formula, space group, system, theory, remark, result
beta-Si3N4, P63/m, "C on N's site next to interstitial O, charge +2, spin 1/2, on the N site with 3 Si at a mean 1.73 Å, about C1 symmetry, nucleus: Si with 3 N at 1.70 to 1.72 Å and 1 C at 1.85 Å, 1.85 Å from the atom with the most spin", DD-PBE0 on HSE06 geometries, the isotropic part lacks core polarization, ²⁹Si isotropic hyperfine coupling constant 37.8 MHz; ²⁹Si anisotropic hyperfine parameter b (with A∥ = a + 2b) 2.33 MHz
a free-standing (011) film of 2 cation layers cut from polar orthorhombic (Pmn21) HfO2, -, "indexed on a 3.4 × 5.1 × 3.8 Å cell, bare, faces named by its polarization as cut", r2SCAN+rVV10, not checked against measurements, bulk energy of the parent phase with respect to monoclinic P21/c bulk 109.9 meV per cation
adlayer of EtCp on Mo(110), -, slab area 1.75 × 10⁻¹⁴ cm² per cell, rev-vdW-DF2, -, "work function at an adsorbate density of 4.0 nm⁻² 3.52 eV; adsorbate Bader charge, averaged over the adlayer, at 4.0 adsorbates/nm² -1.08 e"
AlN(101̄0) surface with each top-layer Al capped by one NH₂ and each top-layer N by one H, -, "band of the antisymmetric N-H stretch of weakly hydrogen-bonded NH2 bonded to Al (6 modes per cell), computational cell 0.9 nm² in area", rev-vdW-DF2, not checked against measurements, infrared band strength per cell for out-of-plane polarisation 1.8 km/mol
SiHOC(CH₃)(CHC(CH₃)(O))(a) fragmentation to acac(a) + SiH(a) on (111)-oriented CoSi₂ with a terminating layer of Si, -, acac: acetylacetonate, optB88-vdW//rev-vdW-DF2, "the same calculation in rev-vdW-DF2 missed its lab check; the barrier may be too low, as DFT didn't follow the whole path", activation energy from the adsorbed reactant 1.05 eV
oxygen vacancy (V_O) close to the interface between amorphous HfO₂ and amorphous InGaZnO₄, -, "interface 1, depth 1.4 Å into a-InGaZnO₄, CN(Ga) = 1, CN(Zn) = 2", TASK, one site in one model; the glass itself may hold the carrier; includes a wider rearrangement of the stack; the carrier is trapped on other atoms nearby; not converged with the cell's size; a lower structure may be missing; the same calculation in HSE06 missed its lab check, defect level (+2/0) above EV of a-InGaZnO₄ 2.33 eV
the reaction (MeCp)* → cyclo[C(CH2)CHCHCHCH]* + H* on Sc/Si-terminated ScSi(010) (axes c < a < b), -, -, rev-vdW-DF2, not checked against measurements, reaction energy for separately adsorbed reactants and products 0.07 eV
AuZr₂, "I4/mmm, no. 139", crystal structure from r2SCAN, HSE06 + Boltzmann transport with a constant mean free path, not checked against measurements; the lattice has imaginary phonons at 295 K in one or more functionals, "orbital MR (B ⊥ I, Bλ = 100 T nm, three-axis average) 1.0 %; orbital MR (B ⊥ I, Bλ = 1000 T nm, three-axis average) 34 %; orbital magnetoresistance with field parallel to current (average of three axes, B times mean free path = 100 T nm) 0.70 %; orbital magnetoresistance with field parallel to current (average of three axes, B times mean free path = 1000 T nm) 17 %"
amorphous In-Ga-Zn-O (In:Ga:Zn = 4:2:3), -, "Zn atom (bonded to 4 O; 2.38 Å from the defect) at interstitial H (charge -1; as H on metal; nearest metals In at 1.8 Å, In at 2.2 Å, Zn at 2.4 Å, In at 2.5 Å and In at 3.1 Å)", LAK on r2SCAN geometries, "such values missed their lab check; a learned potential made the glass; usually not the lowest form at this charge; the sign means little, as η is near 1", ⁶⁷Zn C_Q 20.5 MHz
CH₂/a-SiO₂ with 4.1 surface OH groups per nm², -, "intact molecule, surface coverage 0.69 nm^-2", r2SCAN+rVV10, "this method missed its lab check; one small patch, and a learned potential made the glass; the surface is metastable, as it has a lower form; at best metastable, as a reacted form is lower in r2SCAN+rVV10", "energy of adsorption, negative when adsorption is favorable -0.16 eV"
a single Ir adatom on Ir(111) with Zn in a quarter of its top layer, -, -, transition-state theory on PBEsol with r2SCAN+rVV10's prefactor, "not checked against measurements; the added element's arrangement is assumed; the prefactor is assumed, and may be tenfold off", adatom-surface atom exchange rate per path at 25 °C 6.5e-09 s⁻¹; adatom-surface atom exchange rate per path at 100 °C 8.7e-05 s⁻¹; adatom-surface atom exchange rate per path at 250 °C 4.4 s⁻¹; adatom-surface atom exchange rate per path at 400 °C 1800 s⁻¹
N_O in amorphous In-Ga-Zn-O (In:Ga:Zn = 10:1:1), -, "O site, original bond lengths 1.97 Å (Zn), 2.13 Å (In), 2.15 Å (Ga), 2.21 Å (In)", r2SCAN, "a learned potential made the glass; not checked against measurements, and a related check on crystals missed; a single hole may be bound too weakly; one site in one model", E_CBM - E(+/0) 0.32 eV; E_CBM - E(0/−) -0.15 eV; E(+/0) - E_VBM 0.77 eV; E(0/−) - E_VBM 1.25 eV
V_Ga + 3H complex near the amorphous HfO₂/amorphous InGa₃Zn₂O₈ interface, -, at a depth of 3.0 Å in amorphous InGa₃Zn₂O₈ from interface 1, HSE06, one site in one model; the defect moves or rebonds away from this site; includes a wider rearrangement of the stack; not checked against measurements, "EB (positive = exothermic binding) from 3 atomic H, same charge +3 on both sides of the reaction 14.86 eV; energy required to remove 3 H as free atoms, with EF at the VBM of amorphous InGa₃Zn₂O₈ 14.86 eV"
gaseous NbMe2⁺, -, "triplet, cation of: dimethylniobium", ωB97X-D3(BJ), -, Hirshfeld charge q(Nb) 1.01 e; Hirshfeld partial charge on each Me ligand 0.00 e; Hirshfeld Nα − Nβ for the Nb atom 1.91; Hirshfeld spin population on each methyl ligand 0.04
low-density non-crystalline InGaZnO₄ (mass density 5.53 g/cm³), -, "O atom (bonded to 1 In, 1 Ga and 1 Zn; 2.92 Å from the defect) at an O vacancy holding one H (charge +1; as H on metal; the missing O was bonded to 1 In, 2 Ga and 1 Zn; nearest metals Ga at 1.7 Å, In at 2.5 Å, Ga at 2.6 Å, Zn at 2.7 Å and Ga at 3.4 Å)", r2SCAN, "not checked against measurements; a learned potential made the glass; without the cell's charged background, about 0.2 eV higher per unit of positive charge; with the core hole its sign may differ", initial-state oxygen 1s core-electron binding energy minus its mean value in the film without defects -0.75 eV; initial-state O 1s core-level shift (CLS) from the same atom's binding energy in the pristine structure -0.32 eV
monoclinic (P21/c) ZrO2 with Ni on 6.25% of the cation sites and compensating vacancies on 3.12% of the O sites, -, "stress-free, one quasi-random Zr30Ni2O62 cell", r2SCAN+rVV10, -, mean qB(Ni) 1.30 e; mean qB(Zr) 2.68 e; mean qB(O) -1.34 e